Calculated properties

Task: estimate the r2SCAN, from the Fermi surface result for Ni<sub>2</sub>SbTe in P-6m2, no. 187.
Answer: average plasma frequency 5.42 eV

Q: What does r2SCAN+rVV10 give for Pm<sub>4</sub>HgS<sub>2</sub> in Cmcm, no. 63?
A: The ω<sub>p</sub>,mid/ω<sub>p</sub>,max (principal values) is 0.84, the solar absorptance of a flat surface is 51 %, the light transmittance τ<sub>v</sub> of a layer of thickness 10 nm under daylight illumination is 38 %, the plasmonic quality factor −ε<sub>1</sub>/ε<sub>2</sub> at 633 nm is 0.00, the R at 633 nm is 47 % and the reflectance contrast between polarisations at 633 nm is 6 points.